| Formula | Symmetry | System | Functional | Remark | Result |
|---|---|---|---|---|---|
| diamond-cubic Ge | Fd-3m | interstitial vanadium (V, which isn't a vacancy), in its lowest form at each charge | HSE06 | - | relaxation volume (charge state +2, electron reservoir at the VBM) 14.3 Å³; relaxation volume in charge state +2 with the Fermi level at the conduction band minimum 30.5 Å³; strain derivative of the defect formation energy, dE_f/dε, for biaxial tension in the (001) plane, q = +2, EF at the VBM -84 meV/%; ∂E_form/∂ε for [110] uniaxial loading with free lateral relaxation, tensile strain positive, charge +2, Fermi energy at the VBM -41 meV/% |
| AlN (aluminum nitride) | - | Mg_Al–Hf_Al center, energetically preferred configuration in each charge state | HSEsol | not checked against measurements | relaxation volume (charge state -1, electron reservoir at the VBM) 13.6 Å³; relaxation volume in charge state -1 with the Fermi level at the conduction band minimum 6.7 Å³; strain derivative of the defect formation energy, dE_f/dε, for biaxial tension in the (001) plane, q = -1, EF at the VBM -437 meV/%; dE_f/dε for uniaxial stress ∥ [100] (ε > 0 in tension, q = -1, EF = E_VBM, min. over orientations) -154 meV/%; upper limit over orientations of the formation energy vs. tensile strain slope, uniaxial stress along [100], charge -1, Fermi energy at the valence band edge -153 meV/% |
| GaN (gallium nitride) | - | Li_i–Zn_Ga center, energetically preferred configuration in each charge state | HSE06 | not checked against measurements | defect relaxation volume for q = 0 5.7 Å³; formation energy sensitivity to equibiaxial tensile strain in the (001) plane for the defect with charge 0, ∂E_form/∂ε -116 meV/%; lowest slope of formation energy vs. tensile strain among defect orientations, uniaxial stress along [100], charge 0 -42 meV/%; strain derivative of the defect formation energy for uniaxial stress along [100] (tensile strain positive), charge state 0, maximum over defect orientations -34 meV/% |
| zinc-blende GaAs | F-43m | Ga on As's site next to interstitial Li, in its lowest form at each charge | DD-r²SCAN | - | defect relaxation volume for q = 0 11.1 Å³; lowest (most negative or least positive) strain derivative of the formation energy among defect orientations, (001) biaxial tension, q = 0 -73 meV/%; max. slope of formation energy vs. (001) biaxial tensile strain across orientational variants of the defect, charge 0 -52 meV/%; lowest slope of formation energy vs. tensile strain among defect orientations, uniaxial stress along [110], charge 0 -51 meV/%; strain derivative of the defect formation energy for uniaxial stress along [110] (tensile strain positive), charge state 0, maximum over defect orientations 0 meV/% |
| cubic Sc2O3 | Ia-3 | Fe on Sc's site next to a vacancy of Sc, in the lowest form on its migration path | PBEsol | a rival form or path lies close; not checked against measurements | relaxation volume (charge state -3, electron reservoir at the VBM) 6.1 Å³; relaxation volume in charge state -3 with the Fermi level at the conduction band minimum 3.2 Å³ |
| alpha-Al2O3 | R-3c | Ge on Al's site next to Ge on Al's site, in its lowest form at each charge | r2SCAN | not checked against measurements | defect relaxation volume for q = 0 13.1 Å³; formation energy sensitivity to equibiaxial tensile strain in the (001) plane for the defect with charge 0, ∂E_form/∂ε -386 meV/%; slope of defect formation energy vs. axial tensile strain, uniaxial stress in the [100] direction, q = 0 -136 meV/% |
| cubic boron arsenide | - | B-site vanadium, energetically preferred configuration in each charge state | r2SCAN | not checked against measurements | defect relaxation volume for q = 0 17.8 Å³; formation energy sensitivity to equibiaxial tensile strain in the (001) plane for the defect with charge 0, ∂E_form/∂ε -240 meV/%; slope of defect formation energy vs. axial tensile strain, uniaxial stress in the [110] direction, q = 0 -118 meV/% |
| anatase titanium dioxide | I41/amd | Br_i center, most stable configuration on the diffusion path | PBEsol | not checked against measurements | relaxation volume (charge state -1, electron reservoir at the VBM) 19.2 Å³; relaxation volume in charge state -1 with the Fermi level at the conduction band minimum 20.4 Å³ |
| 4H-silicon carbide | - | Al_Si–Al_Si center, energetically preferred configuration in each charge state | DD-r²SCAN | the pair may not be bound; not checked against measurements | relaxation volume (charge state -2, electron reservoir at the VBM) 7.8 Å³; relaxation volume in charge state -2 with the Fermi level at the conduction band minimum 6.8 Å³; strain derivative of the defect formation energy, dE_f/dε, for biaxial tension in the (001) plane, q = -2, EF at the VBM -153 meV/%; dE_f/dε for uniaxial stress ∥ [100] (ε > 0 in tension, q = -2, EF = E_VBM, min. over orientations) -62 meV/%; upper limit over orientations of the formation energy vs. tensile strain slope, uniaxial stress along [100], charge -2, Fermi energy at the valence band edge -59 meV/% |
| Nb2N (diniobium nitride) | P-31m | one C atom captured by the Nb monovacancy, C coordinated by 5 Nb and 2 N | r2SCAN | rough, from a coarse k-mesh | relaxation volume -0.3 Å³ |
| cubic Y2O3 | Ia-3 | Al on Y's site next to N on O's site, in its lowest form at each charge | DD-r²SCAN | not checked against measurements | relaxation volume (charge state -1, electron reservoir at the VBM) -9.9 Å³; relaxation volume in charge state -1 with the Fermi level at the conduction band minimum -14.6 Å³; biaxial strain coefficient of the defect formation energy ((001) plane, tensile positive), lowest value over all orientations, charge state -1, Fermi energy at the valence-band edge 61 meV/%; upper bound over defect orientations of the formation energy change per unit tensile biaxial strain in the (001) plane, charge -1, Fermi level at VBM 115 meV/%; dE_f/dε for uniaxial stress ∥ [110] (ε > 0 in tension, q = -1, EF = E_VBM, min. over orientations) 4 meV/%; upper limit over orientations of the formation energy vs. tensile strain slope, uniaxial stress along [110], charge -1, Fermi energy at the valence band edge 51 meV/% |
| sinoite (disilicon dinitride oxide) | - | Cr_i center, most stable configuration on the diffusion path | HSE06 | a rival form or path lies close; not checked against measurements | relaxation volume (charge state +2, electron reservoir at the VBM) -6.8 Å³; relaxation volume in charge state +2 with the Fermi level at the conduction band minimum 11.7 Å³ |
| zircon-type hafnium silicate | - | H_i–N_O center, energetically preferred configuration in each charge state | r2SCAN | not checked against measurements | relaxation volume (charge state +2, electron reservoir at the VBM) 4.4 Å³; relaxation volume in charge state +2 with the Fermi level at the conduction band minimum 12.4 Å³; strain derivative of the defect formation energy, dE_f/dε, for biaxial tension in the (001) plane, q = +2, EF at the VBM -45 meV/%; dE_f/dε for uniaxial stress ∥ [100] (ε > 0 in tension, q = +2, EF = E_VBM, min. over orientations) -47 meV/%; upper limit over orientations of the formation energy vs. tensile strain slope, uniaxial stress along [100], charge +2, Fermi energy at the valence band edge 4 meV/% |
| beta-Ga2O3 | C2/m | Mg on Ga's site next to interstitial Ga, in its lowest form at each charge | HSE06 | not checked against measurements | defect relaxation volume for q = 0 23.7 Å³; formation energy sensitivity to equibiaxial tensile strain in the (001) plane for the defect with charge 0, ∂E_form/∂ε -135 meV/%; slope of defect formation energy vs. axial tensile strain, uniaxial stress in the [100] direction, q = 0 -94 meV/% |
| HfZrO4 (HZO) | Pc | Ta_Hf–Si_Hf center, ordered phase of the alloy, minimum-energy defect configuration at each q | HSE06 | not checked against measurements | relaxation volume (charge state +1, electron reservoir at the VBM) -2.2 Å³; relaxation volume in charge state +1 with the Fermi level at the conduction band minimum -0.5 Å³; strain derivative of the defect formation energy, dE_f/dε, for biaxial tension in the (001) plane, q = +1, EF at the VBM -57 meV/%; ∂E_form/∂ε for [100] uniaxial loading with free lateral relaxation, tensile strain positive, charge +1, Fermi energy at the VBM -96 meV/% |
| diamond cubic Si | Fd-3m | In on Si's site next to In on Si's site, in its lowest form at each charge | HSE06 | - | relaxation volume (charge state -1, electron reservoir at the VBM) 22.5 Å³; relaxation volume in charge state -1 with the Fermi level at the conduction band minimum 25.4 Å³; strain derivative of the defect formation energy, dE_f/dε, for biaxial tension in the (001) plane, q = -1, EF at the VBM -173 meV/%; dE_f/dε for uniaxial stress ∥ [110] (ε > 0 in tension, q = -1, EF = E_VBM, min. over orientations) -114 meV/%; upper limit over orientations of the formation energy vs. tensile strain slope, uniaxial stress along [110], charge -1, Fermi energy at the valence band edge -49 meV/% |
| Al3 Ni2 | P-3m1 | one He atom captured by the Al monovacancy, minimum-energy Al position, He coordination: 5 Ni + 3 Al | r2SCAN | rough, from a coarse k-mesh | relaxation volume 2.1 Å³ |
| rock-salt TaC | Fm-3m | Be on Ta's site | PBEsol | not checked against measurements | relaxation volume -3.1 Å³; rate of change of formation energy with (001) in-plane biaxial tensile strain 111 meV/%; dE_f/dε (uniaxial stress ∥ [100], tensile ε > 0) 48 meV/% |
| Al3 Ni5 | Cmmm | additional atom of aluminum, on the Ni sublattice, displacing the host Ni, axes chosen with a < b | r2SCAN | may depend on the cell's size | ΔV_rel, 192-site supercell 23.4 Å³; separation between the defect atom and its nearest Ni neighbour 2.49 angstrom |
| monoclinic hafnium oxide | - | Sr_Hf–Al_Hf center, energetically preferred configuration in each charge state | HSE06 | not checked against measurements | relaxation volume (charge state -3, electron reservoir at the VBM) 10.5 Å³; relaxation volume in charge state -3 with the Fermi level at the conduction band minimum 10.3 Å³; strain derivative of the defect formation energy, dE_f/dε, for biaxial tension in the (001) plane, q = -3, EF at the VBM -201 meV/%; ∂E_form/∂ε for [100] uniaxial loading with free lateral relaxation, tensile strain positive, charge -3, Fermi energy at the VBM -184 meV/% |
| C | Fd-3m | Be on C's site next to Si on C's site, in its lowest form at each charge | r2SCAN | - | relaxation volume (charge state -1, electron reservoir at the VBM) 11.5 Å³; relaxation volume in charge state -1 with the Fermi level at the conduction band minimum 10.7 Å³; strain derivative of the defect formation energy, dE_f/dε, for biaxial tension in the (001) plane, q = -1, EF at the VBM -579 meV/%; dE_f/dε for uniaxial stress ∥ [110] (ε > 0 in tension, q = -1, EF = E_VBM, min. over orientations) -353 meV/%; upper limit over orientations of the formation energy vs. tensile strain slope, uniaxial stress along [110], charge -1, Fermi energy at the valence band edge -218 meV/% |
| MgO (magnesium oxide) | - | Mg-site vanadium, energetically preferred configuration in each charge state | r2SCAN | not checked against measurements | relaxation volume (charge state +1, electron reservoir at the VBM) 0.5 Å³; relaxation volume in charge state +1 with the Fermi level at the conduction band minimum 10.3 Å³ |
| C1 N1 Ti2 | I41/amd | interstitial B diffusion, rate-limiting transition state for 3D diffusion, B with 1 N and 1 C neighbors | r2SCAN | rough, from a coarse k-mesh | relaxation volume 10.7 Å³ |
| Ti5Si3 | P63/mcm | N migration by the interstitial mechanism, at the highest saddle for diffusion in three dimensions, N next to 2 Si and 3 Ti | r2SCAN | rough, from a coarse k-mesh | relaxation volume 5.4 Å³ |